Calculated properties

Task: estimate the G0W0@ωB97X-D3(BJ)//ωB97X-D3(BJ) result for gaseous Te(SiH3) (name: (silyl)tellurium) (remark: not checked against measurements).
Answer: BE of occupied level 7 (levels counted from the highest, degeneracies grouped) 17.2 eV, BE of occupied level 8 (levels counted from the highest, degeneracies grouped) 17.6 eV, BE of occupied level 9 (levels counted from the highest, degeneracies grouped) 19.4 eV and BE of occupied level 10 (levels counted from the highest, degeneracies grouped) 20.1 eV

Q: What does LDA give for Ge+Sn co-substituted ZrO2 with the tetragonal P42/nmc structure (cation-site fractions: 3.12% Ge, 3.12% Sn) (fully relaxed Zr30GeSnO64 supercell, one special quasi-random structure) (remark: not checked against measurements)?
A: The average high-frequency dielectric constant ε∞ is 5.54.

Task: estimate the r²SCAN+rVV10 result for an MFM capacitor at 0 V (ferroelectric: tetragonal P4mm BaTiO3 (001), both electrodes: Pt (001)) (17 cation planes thick, ending in BaO, fcc Pt strained to fit the film, abrupt single-domain model, with Sr in place of all the outermost cations at its top interface, polarized away from the top interface, at the interface that the polarization points toward) (remark: not checked against measurements).
Answer: areal number density of film Ba to electrode Pt contacts 31.8 per nm², closest Ba(film)···Pt(electrode) contact 3.17 Å and average Ba(film)–Pt(electrode) bond length 4.00 Å

Task: estimate the r²SCAN molecular dynamics result for the recoil ejection of S from the surface of (110) surface of copper, initially bare, with 11.2 sulfur atoms added per square nanometer (single recoil event of 6.542 eV, outermost S knocked outward at 0° to the surface normal, 4 S-Cu bonds to the substrate, 0.72 nm² supercell at 0 K).
Answer: increase in potential energy at t = 104.25 fs 5.60 eV

Q: What does binary-encounter-Bethe (BEB) theory on G0W0 levels//ωB97X-D3(BJ) give for gaseous GaF3(CO) (name: carbonyltrifluorogallium) (remark: not checked against measurements)?
A: The total electron-impact ionization cross section at 15 eV is 0.0593 Å², the total electron-impact ionization cross section at 20 eV is 1.26 Å², the total electron-impact ionization cross section at 30 eV is 3.89 Å², the total electron-impact ionization cross section at 50 eV is 6.91 Å², the total electron-impact ionization cross section at 70 eV is 8.22 Å² and the total electron-impact ionization cross section at 100 eV is 8.86 Å².

Q: What does RPBE ΔSCF on r²SCAN+rVV10 geometries give for a surface Ti atom (bonded to 9 Ti, and to O of the adsorbate; level with the adsorbate-free surface's top heavy atom) beside reacted EtOH (split into C2H5O (on Ti) and H (on Ti)) on bare Ti(0001) (coverage 0.84 per nm²) (remark: its lab check passed, but had no case like this; other products may be lower)?
A: The binding energy of the Ti 2p3/2 photoemission line (zero at the Fermi level, calibrated using one measured line) is 453.81 eV and the Ti 2p3/2 chemical shift referenced to the substrate's own Ti 2p3/2 line is 0.07 eV.

Task: estimate the B2GP-PLYP-D3(BJ)//ωB97X-D3(BJ) result for the gas-phase dissociative electron attachment e⁻ + SeMe(OtBu) → Se(OtBu)⁻ + CH3 (remark: not checked against measurements).
Answer: 0 K thermochemical threshold energy 0.69 eV

Q: What does r²SCAN-D4//rev-vdW-DF2 give for gaseous Ba2(C9H19N4)4 in the saturated vapor over solid Ba2(C9H19N4)4 (C9H19N4 has SMILES CC(=CC(C)=NN(C)C)[N-]N(C)C) (molecular crystal, space group P-1, Z = 1 in the primitive cell) (remark: the same calculation in rev-vdW-DF2 missed its lab check on differences between like compounds; melting and decomposition are ignored; this method overstates metal-organics' vapor pressures, on average over tenfold; a very soft mode may overstate the entropy and pressure)?
A: The mol. frac. at temp. where VP is 1 Torr is 0.00032.

Task: estimate the r²SCAN result for Zn migration by the interstitial mechanism in MoP [P-6m2].
Answer: Q_Bader(Zn), lowest-energy state -0.01 e, μ(Zn) in the lowest-energy state 0 μB, defect-induced volume change upon relaxation, lowest-energy state 14.9 Å^3, nearest zinc-phosphorus separation in the lowest-energy state 2.13 Å and nearest zinc-molybdenum separation in the lowest-energy state 2.53 Å

Q: What does r²SCAN give for Se on Si's site next to Te on Si's site in diamond cubic Si [Fd-3m] (in its lowest form at each charge)?
A: The relaxation volume for q = +1, EF at the VBM is 17.8 Å^3, the V_rel (q = +1, EF = CBM) is 15.0 Å^3, the sensitivity of the defect formation energy to biaxial tensile strain in the (001) plane, charge state +1, electron chemical potential at the VBM is -136 meV/%, the lowest slope of formation energy vs. tensile strain among defect orientations, uniaxial stress along [110], charge +1, Fermi level at the valence band maximum is -90 meV/% and the formation energy change per unit tensile strain under [110] uniaxial stress, highest value over orientations, q = +1, EF at the valence band maximum is -38 meV/%.

Task: estimate the DD-PBE0 on HSE06 geometries result for a Hg substitutional on Al in alpha-alumina (charge 0, spin 1/2, about C1 symmetry, nucleus: O with 4 Al at 1.84 to 2.00 Å, 6.01 Å from the atom with the most spin).
Answer: ¹⁷O hyperfine coupling (Axx + Ayy + Azz)/3 -6.73 MHz, ¹⁷O dipolar hyperfine coupling T (A∥ = a_iso + 2T) -3.48 MHz, oxygen-17 quadrupole coupling constant (QCC) 2.16 MHz and Voronoi atomic spin population ρ 0.019 electrons

Task: estimate the LAK ΔSCF on r²SCAN geometries result for an added O atom (bonded to 3 Ti at 2.20 to 2.27 Å and 2 Zr at 2.23 to 2.34 Å; 1.4 Å outside the electrode's outer plane that the polarization points towards) at interstitial O (1.4 Å outside the electrode's outer plane that the polarization points towards) in a stack of TiN(111)/orthorhombic Hf0.5Zr0.5O2/TiN(111) stack (remark: atoms' shifts narrowly missed their lab check; one small model of the interface; the stack's own moments are left out; the shift's zero is unsure by a few tenths of an eV).
Answer: chemical shift of the O 1s line relative to its mean in defect-free orthorhombic Hf0.5Zr0.5O2 3 to 5.5 Å from the metal -0.18 eV

Task: estimate the r²SCAN result for an In atom (bonded to 6 O; 2.58 Å from the defect) at interstitial H (charge +1; as a hydroxyl; nearest metals Zn at 2.4 Å, Ga at 2.4 Å, In at 2.6 Å, In at 2.6 Å and In at 2.7 Å) in amorphous 1:2:1 indium-gallium-zinc oxide (remark: such values missed their lab check, which had only other elements; a learned potential made the glass).
Answer: ¹¹⁵In quadrupolar coupling constant C_Q 189 MHz and quadrupolar asymmetry parameter ηQ 0.47

Task: estimate the rev-vdW-DF2//r²SCAN+rVV10 result for the reaction 1/2 Br2(g) → Br(surface) on initially bare InP(110), after adsorbing 2.7 Br per nm² (1.47 nm² cell) (remark: r2SCAN+rVV10 missed its lab check on metals; a rebuilt layer, which a real surface needn't reach).
Answer: coverage-averaged reaction energy, 0 → this coverage -1.65 eV and average reaction energy from 1.4 per nm² to this coverage -1.95 eV

Q: What does vdW-DF2 give for CH4 adsorbate on the clean (111) surface of silver (molecular adsorption, coverage 0.87 nm⁻²) (remark: the same calculation in r2SCAN+rVV10 missed its lab check)?
A: The binding energy to the surface (negative if bound) is -0.12 eV.

Q: What does r²SCAN on r²SCAN+rVV10 geometries give for reacted HfCl4 (split into Cl3Hf (on O and Y) and Cl (on Y)) on C-type (bixbyite) Y2O3(111) without adsorbates (surface concentration Γ = 0.52 nm⁻²) (remark: other products may be lower)?
A: The adsorbate-induced VL shift vs. the surface before adsorption is 1.30 eV.

Task: estimate the B3LYP-D4/C-PCM result for the first transition state of HF-mediated Si-N bond cleavage in Si(NH2)(OH)2-N(SiH3)2 (silicon nitride cluster) with HCl present, in water (3 further explicit waters, etchant at 1 mol/L, its parts already together, associative path; at this point: Si-F forms).
Answer: Si–N distance to the leaving group 1.705 Å, abs(ν_imag) 142 1/cm, length of the forming Si–F bond 2.452 Å and forming bond–leaving group bond angle 83 °

Q: What does PBE0-D3(BJ)/SMD//B3LYP-D4 give for the aqueous reaction HF + Cd(OH)(SH)(H2O)2 → H2S + CdF(OH)(H2O)2 (undissociated molecules at 1 mol/L in pure water, no explicit solvent) (remark: checked against only a few measurements; the continuum hydrates HF too weakly)?
A: The free energy of reaction ΔGr (T = 25 °C) is 32.6 kJ mol⁻¹.

Task: estimate the binary-encounter-Bethe (BEB) theory on G0W0 levels//ωB97X-D3(BJ) result for gaseous VOF2 (name: difluorooxovanadium) (remark: not checked against measurements).
Answer: electron collisional ionisation rate coefficient in a Maxwellian plasma with kT_e = 2 eV 4e-17 m³/s, electron collisional ionisation rate coefficient in a Maxwellian plasma with kT_e = 3 eV 5.2e-16 m³/s, electron collisional ionisation rate coefficient in a Maxwellian plasma with kT_e = 5 eV 4.9e-15 m³/s and electron collisional ionisation rate coefficient in a Maxwellian plasma with kT_e = 10 eV 3.4e-14 m³/s

Q: What does r²SCAN+rVV10//rev-vdW-DF2 give for SiI2N(CH3)2(ads) on HfSi(210) (Si-term., b < c < a) (remark: the same calculation in rev-vdW-DF2 missed its lab check; some starts fell apart, so it may be short-lived)?
A: The formation energy w.r.t. CH4(g), NH3(g), SiH4(g), HI(g) and H2(g) is -2.26 eV.

Q: What does binary-encounter-Bethe (BEB) theory on G0W0 levels//ωB97X-D3(BJ) give for gaseous Sb4 (name: tetraantimony) (remark: not checked against measurements)?
A: The electron collisional ionisation rate coefficient in a Maxwellian plasma with kT_e = 2 eV is 2.9e-15 m³/s, the electron collisional ionisation rate coefficient in a Maxwellian plasma with kT_e = 3 eV is 1.6e-14 m³/s, the electron collisional ionisation rate coefficient in a Maxwellian plasma with kT_e = 5 eV is 7e-14 m³/s and the electron collisional ionisation rate coefficient in a Maxwellian plasma with kT_e = 10 eV is 2.5e-13 m³/s.

Q: What does r²SCAN give for an O atom (bonded to 3 Ga; 3.66 Å from the defect) at interstitial H (charge -1; as a hydroxyl; nearest metals Ga at 2.5 Å, Ga at 2.5 Å, Ga at 2.7 Å, Ga at 3.2 Å and Ga at 3.2 Å) in amorphous Ga2O3 (remark: not checked against measurements; a learned potential made the glass; metals trap two of the electrons; without the cell's charged background, about 0.2 eV higher per unit of positive charge; with the core hole its sign may differ)?
A: The initial-state O 1s binding energy relative to the average for oxygen in the defect-free film is -0.46 eV and the initial-state contribution to the O 1s binding energy shift, referenced to the same atom with no defect present is 0.10 eV.

Task: estimate the r²SCAN+rVV10 result for an O dangling bond (backed by one Si) with added H near the interface of amorphous SiO2 on monolayer MoS2 (in the amorphous SiO2, 3.4 Å away from interface 2) (remark: one site in one model; shallow levels aren't counted; a lower structure may be missing).
Answer: energetically favored charge state across the whole bandgap of monolayer (ML) MoS2 0.00 e

Q: What does HSE give for an Os substitutional on Zr in m-zirconia (charge +3, spin 1/2, about C1 symmetry, nucleus: Os with 7 O at 1.82 to 2.20 Å, part of the defect and with the most spin) (remark: transition-metal guests' couplings missed their lab check; the orbital term is left out, and may be large; the isotropic part lacks core polarization; in a test radical the isotropic part was over 25% off the all-electron value)?
A: The ¹⁸⁹Os hyperfine anisotropy (A∥ − A_iso)/2 is 79.5 MHz.